Simulation summary

r²SCAN predicts that TiMoReB$_{6}$ (R3m) (no spin) has a volumetric mass density of 8.28 g/cm³, a cohesive energy of 6.68 eV atom⁻¹ and a density of states at the Fermi level of 0.26 per eV per atom.

r²SCAN predicts that LuMg$_{2}$TaO$_{6}$ (R3) has a volumetric mass density of 7.28 g/cm³ and a cohesive energy of 6.53 eV atom⁻¹.

When ScSb (Fm-3m) is measured, the cohesive energy is 774 kJ/mol (heats of formation). r²SCAN predicts that rocksalt scandium monoantimonide has a volumetric mass density of 5.44 g/cm³, an E$_{compound}$ − E$_{competing}$ phases of -228 meV atom⁻¹, a cohesive energy of 4.41 eV atom⁻¹ and a density of states at the Fermi level of 0.144 per eV per atom.

PBE gives BiPt2O4 (I41/a) a volumetric mass density of 11.96 g/cm³, an E$_{compound}$ − E$_{competing}$ phases of -4 meV atom⁻¹, a cohesive energy of 4.48 eV atom⁻¹ and a density of states at the Fermi level of 0.34 per eV per atom.

r²SCAN predicts that Al2CeFe10 (#12) has a volumetric mass density of 7.03 g/cm³, an E$_{compound}$ − E$_{competing}$ phases of 92 meV atom⁻¹, a cohesive energy of 4.50 eV atom⁻¹ and a density of states at the Fermi level of 0.67 per eV per atom.

In experiments on LaSe (Fm-3m), the cohesive energy is 1062 kJ/mol (extrapolated to 0 K from high temperature, Knudsen effusion mass spectrometry). r²SCAN gives rock-salt LaSe (Fm-3m) a volumetric mass density of 6.36 g/cm³, an E$_{compound}$ − E$_{competing}$ phases of -114 meV atom⁻¹, a cohesive energy of 5.49 eV atom⁻¹ and a density of states at the Fermi level of 0.64 per eV per atom.

r²SCAN predicts that TaV$_{2}$H (P6$_{3}$/mmc) has a volumetric mass density of 9.80 g/cm³, an E$_{compound}$ − E$_{competing}$ phases of 20 meV atom⁻¹, a cohesive energy of 5.08 eV atom⁻¹ and a density of states at the Fermi level of 0.18 per eV per atom.

r²SCAN gives NiRhZnAl (F$\bar{4}$3m) a volumetric mass density of 8.42 g/cm³, an E$_{compound}$ − E$_{competing}$ phases of 66 meV atom⁻¹, a cohesive energy of 4.43 eV atom⁻¹ and a density of states at the Fermi level of 0.45 per eV per atom.

r²SCAN gives NaSi$_{2}$BO$_{6}$ (C2) a volumetric mass density of 3.55 g/cm³, an E$_{compound}$ − E$_{competing}$ phases of 158 meV atom⁻¹ and a cohesive energy of 6.02 eV atom⁻¹.

r2SCAN+rVV10 predicts that ThSnI$_{6}$ (P$\bar{3}$1c) has a volumetric mass density of 5.32 g/cm³, an E$_{compound}$ − E$_{competing}$ phases of 39 meV atom⁻¹ and a cohesive energy of 3.35 eV atom⁻¹.

r²SCAN predicts that RbGdSe$_{2}$ (R$\bar{3}$m) has a volumetric mass density of 5.30 g/cm³, an E$_{compound}$ − E$_{competing}$ phases of -190 meV atom⁻¹ and a cohesive energy of 4.46 eV atom⁻¹.

r2SCAN+D4 gives NO$_{3}$Cl (chlorine nitrate) (P2$_{1}$) a volumetric mass density of 1.79 g/cm³.